{"formula": "MgCo2IrC", "sg": "P4/mmm", "xc": "r2SCAN meta-GGA", "mean interband ε2 from 800 to 2500 nm": 24}
{"formula": "Ba₃MgTc₂O₉", "sg": "P3̄m1", "xc": "HSE06 hybrid DFT", "computed band gap [eV]": 1.36}
{"formula": "LiVO(CO3)", "sg": "P21/c", "xc": "r2SCAN+U", "mean Bader charge (Li) [e]": 0.92, "mean Bader charge (V) [e]": 1.94, "mean Bader charge (C) [e]": 2.35, "mean Bader charge (O) [e]": -1.30}
{"formula": "antimony(III) oxychloride (SbOCl)", "sg": "C2/m", "xc": "r2SCAN+rVV10", "computed least direct gap [eV]": 3.39, "computed band gap with spin-orbit coupling [eV]": 3.26}
{"formula": "Y₃NiAl", "sg": "Pnma", "xc": "r2SCAN meta-GGA", "states at the Fermi level [per eV per atom]": 0.82}
{"formula": "Y6Si2SbSe3", "sg": "C2/m", "xc": "r2SCAN+rVV10", "elastic constant (C11) [GPa]": 159, "elastic constant (C12) [GPa]": 27.5, "elastic constant (C13) [GPa]": 28.6, "elastic constant (C22) [GPa]": 134, "elastic constant (C23) [GPa]": 59.5, "elastic constant (C33) [GPa]": 131}
{"formula": "SrMgMn(PO₄)₂", "sg": "P1̄", "xc": "r2SCAN+U", "field gradient Vzz (Sr) [×10²¹ V/m²]": -8.85, "field gradient's asymmetry (Sr)": 0.60, "quadrupole coupling size (Sr) [MHz]": 65.3, "highest NQR line (Sr) [MHz]": 10.5, "field gradient Vzz (Mg) [×10²¹ V/m²]": -2.16, "field gradient's asymmetry (Mg)": 0.09}
{"formula": "BWO (Bi₂WO₆)", "sg": "P4₂/mnm", "xc": "r2SCAN shifted to the HSE06 gap", "refractive index at long wavelengths": 2.60, "electronic permittivity": 6.77, "refractive index at 589 nm": 2.86, "birefringence at long wavelengths": 0.341, "birefringence at 589 nm": 0.483, "onset of direct absorption at 1 per μm [eV]": 2.74}
{"formula": "Ag₂PdF₅", "sg": "Immm", "xc": "r2SCAN meta-GGA", "electron effective mass [m_e]": 5.60}
{"formula": "Hg₃GeO₄", "sg": "P1", "xc": "r2SCAN+rVV10 shifted to the HSE06 gap", "refractive index at 589 nm (at 48° from a)": 2.19, "refractive index at 589 nm (at 36° from b)": 2.26, "refractive index at 589 nm (another way at 48° from a)": 2.70}
{"formula": "CsGd₂CuSeS₃", "sg": "Cmcm", "xc": "r2SCAN+rVV10", "hole mass (along a) [m_e]": 1.3, "hole mass (along c) [m_e]": 3.4, "hole mass (along b) [m_e]": 8.4}
{"formula": "K₂IF₇", "sg": "C2/c", "xc": "r2SCAN meta-GGA", "distance to the next valence band [eV]": 0.00}